{"compound": "zinc-blende CdTe", "space_group": "F-43m", "system": "Mg on Cd's site", "method": "HSE06", "d_min(Mg–Te), q = 0 [Å]": 2.77, "Mg dopant offset from the lattice site at q = 0 [Å]": 0.03}
{"compound": "bare (111)-oriented Rh", "system": "band of the rock of CH3 bonded to N (the highest in wavenumber of 3 such; one mode per cell) at the reacting site before the step NMe2* + H* → HNMe2 (earlier: HNMe2 dissociates at a bond to H), A_cell = 1.0 nm²", "method": "rev-vdW-DF2", "remark": "not checked against measurements", "IR intensity per cell with the field normal to the surface [km/mol]": 0.6}
{"compound": "low-cristobalite SiO2(101) with 4.9 NH2 per square nanometre", "system": "etch step (*O)3Si(NH2) + HF(g) + HF(g) → (*O)2SiF(NH2) + *OH + HF(g) (HF breaking the Si-O back bond, with a second HF as the proton's relay), 1.63 nm² slab model", "method": "HSE06-D3(BJ)//r2SCAN+rVV10", "remark": "the surface is metastable, as it has a lower form", "calculated Eg of the thin slab before reaction, surface states included [eV]": 6.05, "E_HOMO (slab, before reaction, vs. vacuum) [eV]": -6.70, "position of the slab's lowest empty level prior to reaction, with the vacuum level set to zero [eV]": -0.64, "calculated band gap Eg of the thin slab after reaction (surface states included, any gas-phase product removed) [eV]": 6.00, "highest occupied energy level of the slab relative to vacuum after the reaction step and removal of any gaseous product [eV]": -6.73, "slab LUMO energy vs. vacuum after reaction, with any gas-phase product removed [eV]": -0.73}
{"compound": "amorphous In-Ga-Zn-O (In:Ga:Zn = 2:1:2)", "system": "Zn atom (bonded to 4 O; 3.79 Å from the defect) at an O vacancy (charge 0; the missing O was bonded to 1 In, 1 Ga and 1 Zn; nearest metals Ga at 1.7 Å, Zn at 1.8 Å, Zn at 2.6 Å, In at 2.9 Å and Ga at 3.7 Å)", "method": "r²SCAN", "remark": "not checked against measurements; a learned potential made the glass; with the core hole its sign may differ", "initial-state chemical shift of the Zn 1s binding energy from its mean in the defect-free film [eV]": -0.07, "Zn 1s binding energy shift in the initial-state approximation, relative to the same atom without the defect [eV]": 0.04}